Simulation summary

Task: estimate the r²SCAN result for orthorhombic GaAu₃ (#71).
Answer: density of states within about 0.2 eV of the Fermi level 0.216 states/eV per atom and mean Fermi velocity 9.307 10⁵ m/s

Task: estimate the BEEF-vdW result for orthorhombic Ti₃AgNiRh (#38) (constrained to the RhNiAgAl₃ lattice).
Answer: density of states within about 0.2 eV of the Fermi level 1.349 states/eV per atom

Q: What does HSE06 give for tetragonal InPdSb₄ (#123)?
A: The density of states within about 0.2 eV of the Fermi level is 0.384 states/eV per atom.

Task: estimate the vdW-DF3-opt2 result for trigonal WTiNb₂C₄ (#156).
Answer: density of states within about 0.2 eV of the Fermi level 0.559 states/eV per atom